Computed values

## CoNiSi4 (P4/mmm), neutral vacant Si site (Va_Si), 24-atom cell, μ_i = μ_i(pure element)
optB86b-vdW results
remark: doubtful: it includes the strain energy of another functional's geometry
E_form: 2.03 eV

## Sb2SeTe2 (Pm), (010) surface plane, 14.7 Å thick
PET-OMat-S (machine-learned potential) results
surface energy γ: 0.32 J/m²

## Si4Sn3Ge (Pm)
PET-MAD-S 1.6 (machine-learned potential) results
bulk modulus B_0: 61 GPa

## TiSiC2 (P63mc), (10-10) surface plane, 5.6 Å thick
PBEsol results
surface energy γ: 1.93 J/m²

## CdCuAl4O8 (F-43m)
PBE+U results
remark: doubtful: the average over energy may be far from the value at the Fermi level itself, and can even change the other way
DOS within ~0.4 eV of E_F: 0.225 states/eV per atom
spin polarization ratio near the Fermi energy: -86.41 %

## β-Ge3N4 (P63/m), (0001) surface plane, 6.2 Å thick
PBE results
electron affinity χ: 5.20 eV

## m-ZrO2, (010) surface plane, 5.2 Å thick
PBE results
surface energy γ: 2.15 J/m²
experiment: ZrO2 (monoclinic, P21/c): mean surface energy = 2.9 J/m² (surface enthalpy, hydrated surface, averaged over facets, calorimetry on nanoparticles)

## hexagonal ZnTe (P63mc), (11-20) surface plane, 6.5 Å thick
HSE06@PBE results
ionisation energy: 5.99 eV
experiment: ZnTe (phase not stated): ionisation energy = 5.76 eV (photothreshold)